We ran r²SCAN+rVV10 on MgAgAs-type YAuPb and found that its net magnetic moment μ is 0.0 μB per atom. We ran r²SCAN on NiFeO3 in R-3, rhombohedral and found that its net magnetic moment μ is 0.4 μB per atom. When ZnCoS2 in Pmc21, orthorhombic is calculated with r²SCAN+rVV10, the net magnetic moment μ is 0.0 μB per atom. When Ca2Sc6S9 in P-31m, trigonal is calculated with r²SCAN+rVV10, the net magnetic moment μ is 0.0 μB per atom. When chalcopyrite BeSnP2 is calculated with r²SCAN+rVV10, the net magnetic moment μ is 0.0 μB per atom. When Cu4AlS5 in I-4, tetragonal is calculated with r²SCAN, the net magnetic moment μ is 0.0 μB per atom. When ordered CdAs0.5P0.5 in Pca21, orthorhombic is calculated with HSE06, the net magnetic moment μ is 0.0 μB per atom. When Tl2CdTaS2 in R3m is calculated with r²SCAN+rVV10, the net magnetic moment μ is 0.0 μB per atom.